We ran r2SCAN meta-GGA on Sc3S4 [No. 65] and found that its calculated energy band gap is 0.00 eV.
We ran DFT (PBEsol) on Pd2Ir5W [No. 69] (cell parameters taken from WPt5Pd2) and found that its D(E) averaged from about 0.2 eV below to about 0.2 eV above EF is 0.948 states/eV per atom.
We ran MACE-MPA-0 (machine-learned potential) on Fe4ReV [No. 216] (biaxial ε∥ = -2%, (001) plane) and found that its volume per atom is 11.7 Å3/atom.
We ran r2SCAN meta-GGA on HfNb2P [Cmcm] (at 15 GPa) and found that its unit-cell edge length a is 3.418 angstrom, its b is 9.640 angstrom, its c is 7.846 angstrom, its volumetric mass density is 10.16 g/cc, its average nearest-neighbor distance is 2.534 angstrom and its distance from hafnium to the closest atom in its first coordination shell is 2.663 angstrom.
We ran DFT (PBEsol) on WBi2O6 [No. 41] (-4.5% equibiaxial strain in (001), other strain components zero) (remark: doubtful) and found that its conduction-band effective mass is 1.20 m₀.
When TiY2CaP4 [No. 10] is calculated with MACE-MPA-0 (machine-learned potential), the formation energy from the elements is -1.27 eV atom⁻¹.
When Cr3C2 [No. 63] (-1.2% [010] uniaxial strain) is calculated with HSE06 hybrid DFT, the D(E) averaged from about 0.2 eV below to about 0.2 eV above EF is 0.421 states/eV per atom, the E_strained − E_unstrained is 1.880 meV/atom and the axial stress under uniaxial loading (tensile positive) is -5.659 GPa.
When SnY2 [No. 129] is calculated with HSE06 hybrid DFT, the elastic constant C33 is 150.2 GPa, the elastic constant C44 is 39.45 GPa, the νH is 0.218, the polycrystalline longitudinal sound velocity is 4.556 km/s, the transverse sound velocity vt of the polycrystalline aggregate is 2.736 km/s and the elastic Debye temperature θD is 292.6 K.
When GeI3 [No. 148] (pressurized to 4 GPa) is calculated with rev-vdW-DF2, the volume per atom is 33.6 Å3/atom.
When Ga2SeS [R3m] (R3m order with 33% unlike pairs) is calculated with PBEsol+D3(BJ), the calculated energy band gap is 1.14 eV.
We ran TASK on AsS [No. 15] and found that its directional harmonic mean hole mass ⟨1/mh*⟩⁻¹ is 0.741 m₀.
We ran SCAN on Mn2PbF6 [No. 162] (remark: doubtful: it includes the strain energy of another functional's geometry) and found that its formation energy from the elements is -2.75 eV atom⁻¹.
When Au3Ti [No. 59] is calculated with PET-OMat-S (machine-learned potential) (remark: without LO-TO splitting), the highest optical phonon frequency at Γ is 212 cm^-1.
When AlIn2Se4 [No. 82] is calculated with MS-PBEl, the D(E) averaged from about 0.4 eV below to about 0.4 eV above EF is 0.268 states/eV per atom and the energy relative to the I-42m ordering is 16.03 meV/atom.
When SnGe3Se3Te [No. 6] (strained +1.12% in shear between [010] and [100]) is calculated with r2SCAN+rVV10, the directional harmonic mean hole mass ⟨1/mh*⟩⁻¹ is 0.384 m₀, the E_strained − E_unstrained is 0.371 meV/atom and the τ is 0.405 GPa.
We ran vdW-DF-cx on ZrIr2Pd [P4/mmm] and found that its elastic constant C13 is 202.8 GPa, its elastic constant C33 is 364.2 GPa, its elastic constant C44 is 168.3 GPa, its νH is 0.280, its polycrystalline longitudinal sound velocity is 5.288 km/s and its transverse sound velocity vt of the polycrystalline aggregate is 2.921 km/s.
We ran DFT (PBEsol) on Co2Pt2GeSi3 [No. 6] (strained +5.4% in shear between [001] and [010]) and found that its calculated energy band gap is 0.00 eV.
We ran optB88-vdW on Ag3Ir4W [No. 139] and found that its D(E) averaged from about 0.2 eV below to about 0.2 eV above EF is 0.975 states/eV per atom.
When Al2TaTi3C2 [No. 156] (+1.5% equibiaxial strain in (10-10), other strain components zero) is calculated with r2SCAN meta-GGA, the average nearest-neighbor distance is 2.320 angstrom, the distance from titanium to the closest atom in its first coordination shell is 2.107 angstrom and the distance from Ti to its farthest first-shell neighbor is 2.131 angstrom.
We ran HSE06 hybrid DFT on SnGaO3 [No. 162] (cell parameters taken from AlSnO3) and found that its calculated direct band gap is 3.629 eV.
We ran DFT (PBEsol) on FeS [No. 194] and found that its volumetric mass density is 6.214 g/cc, its average nearest-neighbor distance is 2.275 angstrom, its unit-cell edge length a is 3.288 angstrom, its c is 5.017 angstrom and its Fe-site bond length averaged over the 6 nearest neighbours is 2.275 angstrom. In experiments on FeS (phase not stated), the density is 4.84 g/cm³ (293 K).
We ran PET-OMat-S (machine-learned potential) on BiSr2I [No. 166] and found that its polycrystalline shear modulus in the Voigt-Reuss-Hill approximation is 10.99 GPa, its Young's modulus (Voigt–Reuss–Hill average) is 27.73 GPa, its elastic constant C11 is 40.01 GPa, its elastic constant C12 is 13.33 GPa, its elastic constant C13 is 11.22 GPa and its elastic constant C33 is 26.46 GPa.
We ran DFT-LDA on Au3Pd4Cr [No. 139] (ISPIN = 1) and found that its D(E) averaged from about 0.4 eV below to about 0.4 eV above EF is 1.160 states/eV per atom.
We ran DFT (PBEsol) on In2SmO4Cl [No. 123] and found that its magnetization M is 0.59 μ_B/atom.